{"compound": "trinickel aluminide", "space_group": "Pm-3m, #221", "system": "interstitial fluorine, HF and H2 partial pressures of 1 bar each, compound formation neglected", "method": "RPBE on rescaled r²SCAN geometries", "remark": "not checked against measurements; run without spin, though r2SCAN would give the crystal moments", "log₁₀ c_eq (dissolved F atoms per host atom, T = 100 °C)": -55.0, "log₁₀ c_eq (dissolved F atoms per host atom, T = 400 °C)": -32.6, "log₁₀ c_eq (dissolved F atoms per host atom, T = 800 °C)": -22.1}
{"compound": "Si dangling bond (backed by two O and one Ge) near the interface of SiO2 on Ge(001)", "system": "1.1 Å deep in a-SiO2, measured from interface 2", "method": "HISS", "remark": "one site in one model; one charge is only metastable; a nearby site is lower; a lower state of another sort isn't counted; the same calculation in HSE06 missed its lab check", "thermodynamic transition level ε(+1/0) relative to the Ge valence band maximum [eV]": 1.34, "thermodynamic transition level ε(0/-1) relative to the Ge valence band maximum [eV]": 1.31}
{"compound": "reaction Ta(N(CH3)2)2* + H* → Ta(N(CH3)2)* + HN(CH3)2* on Al-terminated Al3Ta(110)", "method": "r²SCAN+rVV10//rev-vdW-DF2", "remark": "the same calculation in rev-vdW-DF2 missed its lab check; the saddle is only one stage's, and another may be higher; DFT didn't follow the whole path", "E_TS − E_IS, with the reactants adsorbed separately as the initial state [eV]": 1.26}
{"compound": "fully strained (unrelaxed in-plane) epitaxial Rh layer on Pd(100)", "method": "rev-vdW-DF2", "remark": "the same calculation in r2SCAN+rVV10 missed its lab check on wetting", "formation energy per atom of monolayer 1 relative to the unstrained bulk metal (negative = wetting) [eV]": 0.59, "energy change per atom on transferring metal from its unstrained bulk to monolayer 2 [eV]": -0.08, "energy change per atom on transferring metal from its unstrained bulk to monolayer 3 [eV]": -0.01, "formation energy of the first monolayer per unit area, from the bulk metal and the bare substrate [J m⁻²]": 1.24, "binding energy per atom of the first monolayer relative to free atoms (positive = bound) [eV]": 5.52, "burial energy per atom of the first monolayer, below the substrate's top layer [eV]": -0.40}